First-principles data

hexagonal C3 F1 La2 Na1 O9 (P-6m2) was studied in DFT (r2SCAN), where its elastic constant (C11) equals 177 GPa, its elastic constant (C12) equals 85.7 GPa, its elastic constant (C13) equals 50.3 GPa, its elastic constant (C33) equals 161 GPa and its elastic constant (C44) equals 24.5 GPa. Within r²SCAN+rVV10, monoclinic Ce1 Cs2 La2 Se6 (C2/m) is found to have an elastic constant (C44) of 12.5 GPa, an elastic constant (C55) of 12.4 GPa, an elastic constant (C66) of 19.5 GPa, an elastic constant (C15) of -6.0 GPa, an elastic constant (C25) of 5.1 GPa and an elastic constant (C35) of -0.8 GPa. Ba4GaSbO8 (Cmmm) was studied in DFT (r2SCAN), where its elastic constant (C44) equals 40.7 GPa, its elastic constant (C55) equals 45.0 GPa and its elastic constant (C66) equals 40.1 GPa. Within DFT (r2SCAN), La3Mg2Ge4 (C2/m) is found to have an elastic constant (C46) of 2.0 GPa.